crystal, space group, method, remark, carrier thermal conductivity at 300 K according to the Wiedemann–Franz law [W/(m·K)], Pugh ratio (K/G), speed of longitudinal sound waves [km/s], transverse sound velocity [km/s], mean acoustic wave velocity [km/s], Debye temperature TD [K], minimum lattice thermal conductivity [W/(m·K)]
Ti3Mo2Ni, "P4/mmm, tetragonal", r2SCAN, "metallic, and in good metals electrons carry most of the heat", 20, 5.76, 5.42, 2.04, 2.31, 279, 0.87